BiVO₄(010) (C2/c) with a Lu₂Ti₂O₇(100) (Fd3̄m) overlayer
functional: r²SCAN+rVV10 with HSE06 band edges
valence band offset ΔEv (positive if lower in BiVO₄): 0.427 eV
conduction band offset ΔEc (positive if lower in BiVO₄): 1.56 eV

1L MoSe₂ in contact with ZrSiSe
functional: r²SCAN+rVV10
unrelaxed W_sep: 0.295 J/m2
height of the monolayer above the substrate surface: 3.43 Å
contact work function: 4.97 eV
change in vacuum level upon adsorption of the 2D material: 0.0544 eV

Cu(110) (Fm3̄m)/GdTaO₄(001) (P2/c) interface, lattice match 3
functional: r²SCAN+rVV10
remark: this method failed a lab check: work of separation
work of separation (WoS): 1.02 J/m2

Fe(110)/HfN(001) stack
functional: r²SCAN+rVV10
interfacial cleavage energy: 3.35 J/m2
interfacial work of adhesion (bounded above by 2γ of the metal): 3.35 J/m2
equilibrium contact angle: 79.6 deg
interfacial spacing d: 2.26 Å